ordered ScRhTe0.75S0.25 (P-43m, cubic) was studied in HSE06 (remark: doubtful: it includes the strain energy of another functional's geometry), where its energy of mixing from ScRhTe and ScRhS in the F-43m structure equals 35.12 meV/atom.